Calculated properties

At the DFT-LDA level, UNi$_{2}$Ge$_{2}$ (I4/mmm) shows a magnetic moment of 0.00 μB/atom.
At the r2SCAN meta-GGA level, Y$_{3}$TiAl$_{2}$O$_{9}$ (P$\bar{3}$m1) (fixed La$_{3}$TiAl$_{2}$O$_{9}$ cell) shows a magnetic moment of 0.05 μB/atom.
According to DFT-LDA, Na$_{2}$NiCl$_{5}$ (I4mm) (remark: doubtful: it relaxed to a cell whose proportions differ from the given one's by over 8%) has a magnetic moment of 0.12 μB/atom.
According to HSE06 hybrid DFT, MnFe$_{5}$GeGa (Amm2) has a magnetic moment of 2.33 μB/atom.
According to MN15-L, CsIrF$_{6}$ (R$\bar{3}$m) (-0.75% [0001] uniaxial strain) has a magnetic moment of 0.25 μB/atom.
At the r2SCAN meta-GGA level, MnSn$_{2}$TaO$_{8}$ (Cmmm) shows a magnetic moment of 0.33 μB/atom.
Measurements on Fe1.5Ge (alloy, Ni2In type, P63/mmc) find a saturation moment per atom of 0.84 μB. According to PBEsol+SOC, Fe3Ge2 (R-3m) (spins parallel) has a magnetic moment of 0.97 μB/atom.
According to HSE06 hybrid DFT, Co$_{4}$Pd$_{3}$Ni$_{3}$ (P3m1) (+2% uniaxial deformation along [11$\bar{2}$0], cell otherwise fixed) has a magnetic moment of 1.23 μB/atom.